First-principles data

At the r²SCAN level, WIr (Pnma) shows a formation energy of -0.2 eV per atom.
According to HSE06, LiCd2InTe4 (Pmn21, orthorhombic) has a formation energy of -0.7 eV per atom.
According to r2SCAN+rVV10, Cu2Zn3S4 (C2, monoclinic) has a formation energy of -0.7 eV per atom.
At the r²SCAN level, CaSbF (Pmmn, orthorhombic) (non-spin-polarized) shows a formation energy of -2.4 eV per atom.
At the r²SCAN level, TaNbOs8 (P4/m) shows a formation energy of 0.0 eV per atom.
At the r2SCAN+rVV10 level, MgCdSe2 (I-42d, tetragonal) shows a formation energy of -1.1 eV per atom.
According to r2SCAN+U, FeSc3O6 (R3, rhombohedral) has a formation energy of -3.3 eV per atom.
At the r²SCAN level, Co10AlB3 (Fm-3m, cubic) shows a formation energy of -0.1 eV per atom.
According to r²SCAN, Pr4Mn8GeSi3C4 (Pm) has a formation energy of -0.4 eV per atom.
At the r2SCAN+rVV10 level, BiCu3SnS4 (P1) shows a formation energy of -0.4 eV per atom.
According to r2SCAN+U+rVV10, Mn2WO7 (P3c1, trigonal) has a formation energy of -1.9 eV per atom.
According to r²SCAN, Cr4NiGa3 (P-4m2, tetragonal) has a formation energy of -0.1 eV per atom.
At the PBEsol level, Cr3GeC (Cmcm, orthorhombic) shows a formation energy of -0.1 eV per atom.
According to r²SCAN, CsK4GeO4(NH2) (C2, monoclinic) has a formation energy of -1.3 eV per atom.
At the r2SCAN+rVV10 level, Ni3TiTe5 (P21/m, monoclinic) shows a formation energy of -0.4 eV per atom.
According to r2SCAN+rVV10, Cu2Sn3SiN4 (Pm) has a formation energy of -0.2 eV per atom.
At the r2SCAN+rVV10 level, BiSb2S5 (C2/m, monoclinic) shows a formation energy of -0.3 eV per atom.
According to r2SCAN+U, CaTiP2O6 (P-3m1, trigonal) has a formation energy of -2.5 eV per atom.
According to r²SCAN, FeNi2Zn (Fm-3m, cubic) has a formation energy of -0.1 eV per atom.
According to r²SCAN, Cu2PtSi (P21/m) has a formation energy of -0.3 eV per atom.
At the r2SCAN+rVV10 level, aluminum arsenate (P-62c, hexagonal) shows a formation energy of -2.1 eV per atom. Experimentally, AlAsO4 (P3121) has a formation enthalpy of -1431.1 kJ/mol (298.15 K).
According to r²SCAN, BaCrMoTe4 (P-1, triclinic) has a formation energy of -0.8 eV per atom.
At the r2SCAN+rVV10 level, InGe2Sb (I-42d) shows a formation energy of 0.1 eV per atom.
According to r²SCAN, Pd3V2Se8 (Pbam, orthorhombic) has a formation energy of -0.6 eV per atom.
According to r²SCAN, GaHfN (Pm, monoclinic) has a formation energy of -1.2 eV per atom.
According to r2SCAN+U+rVV10, MnNbP2O6 (P1) has a formation energy of -2.3 eV per atom.
According to r²SCAN, PtAu2O5 (P21/m, monoclinic) has a formation energy of -0.3 eV per atom.
According to r²SCAN, Ba2Ru2ZnSb4 (P-1, triclinic) has a formation energy of -0.6 eV per atom.
According to r2SCAN+U+rVV10, KV3Si6O17 (Cm, monoclinic) has a formation energy of -2.9 eV per atom.
At the r2SCAN+U+rVV10 level, GeW2O7 (P1) shows a formation energy of -2.0 eV per atom.
According to r²SCAN, YVGe (I4/mmm, tetragonal) has a formation energy of -0.7 eV per atom.
At the r2SCAN+rVV10 level, YMoSbO7 (P21/c, monoclinic) shows a formation energy of -2.4 eV per atom.